DFT results

Compound; Case; Theory; Remark; Result
loss of one H atom from adsorbed CH2CCH to the Mo(111) surface, leaving CH2CC* and H*; -; optB88-vdW//rev-vdW-DF2; the same calculation in rev-vdW-DF2 missed its lab check; forward activation barrier from the adsorbed reactant 0.55 eV
non-polar orthorhombic (Pbcn) Hf0.5Zr0.5O2 with Ce on 6.25% of the cation sites; stress-free, one quasi-random Hf15Zr15Ce2O64 cell; r2SCAN+rVV10; -; "smallest pseudocubic lattice constant 5.002 angstrom; pseudocubic lattice parameter bpc, with apc ≤ bpc ≤ cpc 5.209 angstrom; longest pseudocubic lattice constant 5.664 angstrom"